Calculated properties

BEEF-vdW on rescaled rev-vdW-DF2 geometries predicts that diffusion of subsurface O toward the Ir(100) surface (O areal density 1.7 nm⁻², from the energetically preferred site 2.15–4.3 Å below the surface to that in the top 2.15 Å) (remark: not checked against measurements; the real surface reconstructs, unlike this one; the saddle leads to a state with a displaced host atom; not the effective barrier, as the route passes a lower minimum that would trap the atom) has an energy of the saddle point relative to the starting site (without zero-point energy) of 0.83 eV. rev-vdW-DF2 gives outdiffusion of atomic nitrogen at the nickel/silicon-terminated NiSi(010) surface (b < a < c, 1.7 × 10¹⁴ cm⁻² N, initial state the most stable site at 2.15–4.3 Å, final state the most stable site up to 2.15 Å deep) (remark: not checked against measurements; run without spin, though it may be magnetic; the saddle leads to a state with a displaced host atom; not the effective barrier, as the route passes a lower minimum that would trap the atom) an energy of the saddle point relative to the starting site (without zero-point energy) of 0.42 eV. r²SCAN+rVV10 on rescaled rev-vdW-DF2 geometries gives N migration (outward) at NiAl(100) (Al termination) (initial state: most stable site 2.15–4.3 Å deep, final state: most stable subsurface site down to 2.15 Å, moving atom: the most weakly adsorbed of 7 N per cell (10.6 nm⁻²), others remain adsorbed) (remark: not checked against measurements; not the effective barrier, as the route passes a lower minimum that would trap the atom) an energy of the saddle point relative to the starting site (without zero-point energy) of 2.64 eV. r²SCAN+rVV10 on rescaled rev-vdW-DF2 geometries gives C in-diffusion at Al/Rh-terminated RhAl(110) (1.3 C/nm², most stable site at depth ≤ 2.15 Å → most stable site at 2.15–4.3 Å depth) (remark: not checked against measurements; not the effective barrier, as the route passes a lower minimum that would trap the atom) an energy of the saddle point relative to the starting site (without zero-point energy) of 1.90 eV. RPBE on rescaled rev-vdW-DF2 geometries predicts that diffusion of subsurface H toward the Ru(10-11) surface (initial state: most stable site 2.15–4.3 Å deep, final state: most stable subsurface site down to 2.15 Å, moving atom: the most weakly adsorbed of 10 H per cell (15.1 nm⁻²), others remain adsorbed) (remark: not checked against measurements; not the effective barrier, as the route passes a lower minimum that would trap the atom) has an energy of the saddle point relative to the starting site (without zero-point energy) of 0.55 eV. rev-vdW-DF2 gives N diffusion into the Mo(110) surface (θ_N = 10.7 nm⁻² (6 atoms/cell), least-bound adatom, IS: lowest on-surface minimum, FS: lowest subsurface minimum at depth ≤ 2.15 Å, rest of the adlayer still adsorbed) (remark: not checked against measurements; the saddle leads to a state with another adatom moved; not the effective barrier, as the route passes a lower minimum that would trap the atom) an energy of the saddle point relative to the starting site (without zero-point energy) of 1.22 eV. r²SCAN+rVV10 on rescaled rev-vdW-DF2 geometries predicts that O diffusion into the Si-terminated C54-TiSi2(111) surface (axes a < b < c, the most weakly bound atom of an adsorbed layer of 4.4 O atoms/nm² (3 per cell), with the others left on the surface, from its most stable site up to 2.15 Å deep to that 2.15 to 4.3 Å deep) (remark: not checked against measurements; the clean surface is partly reconstructed; metastable, as a structure with a displaced host atom lies lower; not the effective barrier, as the route passes a lower minimum that would trap the atom) has an energy of the saddle point relative to the starting site (without zero-point energy) of 1.43 eV.